Computed values

- aqueous species Ir(C2H3N3)(H2O)5³⁺, octahedral, singlet, ligand bound by 1 ring N, protonated at ring N; ligand, in any protonation state: 1,2,4-triazole: ωB97M-V/SMD//B3LYP-D4 with no outer waters Wiberg index of the bond between iridium and the ligand's endocyclic nitrogen 0.53, lowest Ir–H2O bond order (Wiberg) 0.32, highest Wiberg bond index (WBI) between Ir and a coordinated water molecule 0.40